BeCd₂ZnTe₄ (R3m) was studied in SOGGA, where its directionally averaged hole effective mass (harmonic mean) equals 0.224 m_0.
Na2Ag2Al (Immm) was studied in r2SCAN+SOC, where its volume equals 23.0 Å^3/atom.
wolframite-type ScTaO₄ (P2/c) (+1.5% biaxial strain in the (010) plane, other dimensions held) was studied in HSE06+BSE, where its binding energy of the first direct exciton equals 0.613 eV, its optical gap (lowest bright exciton) equals 5.190 eV and its RI at 589 nm (incl. excitons) equals 2.262.
Within DFT (r2SCAN), LuRhPt (Imma) is found to have a volume of 17.5 Å^3/atom.